According to DFT-r2SCAN, BaRu2Xe5F22 [Fmmm] has a Nv at 300 K of 4.3e+20 cm^-3, an E(VB) − E(VB−1) in the spin channel of the valence-band maximum of 0.00 eV and an energy separation between the spin-up and spin-down valence-band maxima of 0.22 eV.

At the DFT-r2SCAN level, Gd(TeO3)F [P2_1/m] shows a Nv at 300 K of 2e+20 cm^-3, an E(VB) − E(VB−1) in the spin channel of the valence-band maximum of 0.00 eV and an energy separation between the spin-up and spin-down valence-band maxima of 0.03 eV.

According to r2SCAN+U, Mg2Cr2O7 [C2/m] has a Nv at 300 K of 2.6e+20 cm^-3, an E(VB) − E(VB−1) in the spin channel of the valence-band maximum of 0.00 eV and an energy separation between the spin-up and spin-down valence-band maxima of 1.31 eV.

At the DFT-r2SCAN level, K7SrGd2B15O30 [R32] shows a Nv at 300 K of 4.5e+20 cm^-3, an E(VB) − E(VB−1) in the spin channel of the valence-band maximum of 0.00 eV and an energy separation between the spin-up and spin-down valence-band maxima of 0.18 eV.

According to r2SCAN+U+rVV10, RbMgCrCl6 [P312] has a Nv at 300 K of 3.3e+20 cm^-3, an E(VB) − E(VB−1) in the spin channel of the valence-band maximum of 0.07 eV and an energy separation between the spin-up and spin-down valence-band maxima of 0.36 eV.

According to r2SCAN+U, K2MnSi3O8 [P1] has a Nv at 300 K of 4.2e+20 cm^-3, an E(VB) − E(VB−1) in the spin channel of the valence-band maximum of 0.49 eV and an energy separation between the spin-up and spin-down valence-band maxima of 1.83 eV.

According to DFT-r2SCAN, Na3MnCr3S8 [R-3m] has a Nv at 300 K of 5.5e+20 cm^-3, an E(VB) − E(VB−1) in the spin channel of the valence-band maximum of 0.00 eV and an energy separation between the spin-up and spin-down valence-band maxima of 0.09 eV.

At the DFT-r2SCAN level, Gd3YAl4O12 [Pm] shows a Nv at 300 K of 3e+20 cm^-3, an E(VB) − E(VB−1) in the spin channel of the valence-band maximum of 0.00 eV and an energy separation between the spin-up and spin-down valence-band maxima of 0.01 eV.

At the r2SCAN+U level, Zn2Fe3CrO8 [R-3m] shows a Nv at 300 K of 2.1e+20 cm^-3, an E(VB) − E(VB−1) in the spin channel of the valence-band maximum of 0.00 eV and an energy separation between the spin-up and spin-down valence-band maxima of 0.10 eV.

At the r2SCAN+U level, SrFeTeO6 [C2] shows a Nv at 300 K of 3.5e+20 cm^-3, an E(VB) − E(VB−1) in the spin channel of the valence-band maximum of 0.95 eV and an energy separation between the spin-up and spin-down valence-band maxima of 0.89 eV.

According to r2SCAN+U, BaMg30MnO32 [P4/mmm] has a Nv at 300 K of 8.3e+20 cm^-3, an E(VB) − E(VB−1) in the spin channel of the valence-band maximum of 0.22 eV and an energy separation between the spin-up and spin-down valence-band maxima of 1.67 eV.

According to DFT-r2SCAN, LiBa3Pu2O9 [Cm] has a Nv at 300 K of 5.3e+20 cm^-3, an E(VB) − E(VB−1) in the spin channel of the valence-band maximum of 0.00 eV and an energy separation between the spin-up and spin-down valence-band maxima of 0.11 eV.